## TaNiSi [Pnma], (001) surface, sites: 1
RPA, on RPBE's structures results
RPA adsorption energy of H: -0.89 eV

## RuIr4 [I4/m], (301) surface, sites: 1
RPA, on RPBE's structures results
RPA adsorption energy of H: -0.73 eV

## Ca<sub>2</sub>BiO<sub>2</sub>(AsO<sub>4</sub>) [Cmc2<sub>1</sub>], (0 1 0)-oriented surface, sites: 1
the study of adsorption in the RPA (on RPBE's orbitals and r²SCAN's structures) results
RPA adsorption energy of H: 1.23 eV

## ZrPd<sub>3</sub> [Pm-3m], (1 1 1)-oriented surface, sites: 2
RPA, on RPBE's structures results
RPA adsorption energy of H: -0.56 eV
CO adsorption energy E<sub>ads</sub> calculated within the random-phase approximation (RPA): -0.68 eV
RPA relative adsorption energy E<sub>ad</sub>(H) − E<sub>ad</sub>(CO): 0.12 eV

## Sr<sub>2</sub>PdGa [R3m], (0001)-oriented surface
RPA, on RPBE's structures results
RPA adsorption energy of H: -0.45 eV

## Pd<sub>8</sub>As<sub>2</sub>Te [C2/m], (1 0 0)-oriented surface
RPA, on RPBE's structures results
RPA adsorption energy of H: -0.64 eV

## ZrCoZn [Cmcm], (0 1 0)-oriented surface, sites: 1
RPA, on RPBE's structures results
RPA adsorption energy of H: -0.64 eV

## ThSi2-type YSi<sub>2</sub>, (1 1 2)-oriented surface, sites: 1
RPA, on RPBE's structures results
RPA adsorption energy of H: -0.03 eV

## Bi6TeO12 [R-3], (11-20) surface, sites: 1
the study of adsorption in the RPA (on RPBE's orbitals and r²SCAN's structures) results
RPA adsorption energy of H: 0.42 eV

## InGaBi<sub>2</sub> [I-42d], (1 1 0)-oriented surface, sites: 1
RPA, on RPBE's structures results
remark: relaxed again to a volume 9% larger than its try's
RPA adsorption energy of H: 0.62 eV

## La<sub>3</sub>Pd<sub>2</sub>Cu<sub>3</sub> [P-62m], (10-10)-oriented surface, sites: 1
RPA, on RPBE's structures results
remark: relaxed again to an a axis 8% longer than its try's
RPA adsorption energy of H: -0.60 eV

## TaMnPt2 [P4/mmm], (001) surface, sites: 1
RPA, on RPBE's structures results
RPA adsorption energy of H: 0.04 eV